First-principles data

hybrid DFT (HSE06) predicts that aluminum fluoride (AlF₃) [Pm3̄m] has a calculated min. direct gap of 10.96 eV. As measured, AlF3 (R-3c) has a band gap of 11.0 eV (approximate value). r2SCAN+U gives Ca₄Ni₃V(P₂O₇)₄ [P1] a volume per atom of 11 Å3/atom. r2SCAN+rVV10 gives Ti2Co2SnTe [P-4m2] a total magnetic moment per atom of 0.0 Bohr magnetons per atom. DFT (r2SCAN) gives the (100) surface of Lu2Hf3 [P21/m] a WF of 3.1 eV. DFT (r2SCAN) predicts that wurtzite-derived Zn₃MoN₄ has a calculated band-gap energy of 2.5 eV. r2SCAN+U gives Mg32V7MoO40 [P4/m] a mass density of 4.07 g/cm3 and a ΔE vs. competing phases of 51 meV/atom. DFT (r2SCAN) predicts that Zr₇C₄O₂N₂ [P3̄m1] has a mass density of 6.27 g/cm3, a ΔE vs. competing phases of 89 meV/atom, an E_coh of 7.46 eV per atom and a Fermi-level density of states of 0.21 per eV per atom. DFT (r2SCAN) predicts that MgSc2Se4 [P21/c] has a total magnetic moment per atom of 0.0 Bohr magnetons per atom. HSE06 with spin-orbit coupling where it matters, over all directions gives Zn₅BeGa₂Al₁₀O₂₄ [C2] (carriers: electrons) an electron effective mass of 0.41 m₀. RPBE predicts that the (001) surface of Co4GeB [Pnma] has a ΔE_H (RPBE) of -0.47 eV, an OH adsorption energy (RPBE) of -0.21 eV and a ΔE_H* − ΔE_OH* from RPBE of -0.25 eV. r2SCAN+rVV10 gives (AsH₃)(H₂S)₃(As₄S₄)₄ [P1] a G-modulus of 4 GPa and a modulus of elasticity of 11 GPa. DFT (r2SCAN) gives a Ba₃SnSeS₃(213̄1) slab [R3m] an E_surf of 0.4 J/m2. DFT (r2SCAN) gives MgBe2Al2N4 [P-3m1] a volume per atom of 9 Å3/atom. hybrid DFT (HSE06) predicts that Mg2B2O5 [P-1] has a calculated min. direct gap of 7.24 eV, a mass density of 2.91 g/cm3 and a ΔE vs. competing phases of -11 meV/atom. Experiment gives it a density of 2.92 g/cm³ (triclinic). r2SCAN+U predicts that Mg₃FeSi₄O₁₂ [Pm] has a G-modulus of 171 GPa and a modulus of elasticity of 420 GPa. r2SCAN+rVV10 gives the (110) surface of TbYSb2 [P4/mmm] an E_surf of 0.8 J/m2.